Q: What does r2SCAN+rVV10 give for a shorted capacitor of wurtzite Al0.67Sc0.33N (0001) between Pt(111) electrodes (8 cation planes thick, ordered alloy with zigzag chains of the rarer cation, fcc Pt strained to fit the film, abrupt single-domain model, polarized from bottom to top, with one added N atom in the layer of cation plane 7 from the bottom, one per 55 Å², neutral cell, planes counted from the interface that the polarization points away from) (remark: not checked against measurements)?
A: The out-of-plane polar shift between the cation and anion sublattices at cation layer 1 is 0.45 Å, the out-of-plane polar shift between the cation and anion sublattices at cation layer 2 is 0.52 Å, the out-of-plane polar shift between the cation and anion sublattices at cation layer 3 is 0.52 Å, the out-of-plane polar shift between the cation and anion sublattices at cation layer 4 is 0.52 Å, the out-of-plane polar shift between the cation and anion sublattices at cation layer 5 is 0.51 Å and the out-of-plane polar shift between the cation and anion sublattices at cation layer 6 is 0.51 Å.

Q: What does r2SCAN+rVV10 give for ferroelectric t-PbZr<sub>0.5</sub>Ti<sub>0.5</sub>O<sub>3</sub>(001) (P4mm) between (001)-oriented palladium plates with no voltage across them (16 cation planes thick, ending in (Zr,Ti)O2 below and PbO above, ordered alloy, fcc Pd strained to fit the film, single domain, polarized toward the top interface, planes counted from the interface that the polarization points away from) (remark: not checked against measurements)?
A: The out-of-plane polar shift between the cation and anion sublattices at cation layer 1 is 0.35 Å, the out-of-plane polar shift between the cation and anion sublattices at cation layer 2 is 0.46 Å, the out-of-plane polar shift between the cation and anion sublattices at cation layer 3 is 0.37 Å, the out-of-plane polar shift between the cation and anion sublattices at cation layer 4 is 0.50 Å, the out-of-plane polar shift between the cation and anion sublattices at cation layer 5 is 0.37 Å and the out-of-plane polar shift between the cation and anion sublattices at cation layer 6 is 0.50 Å.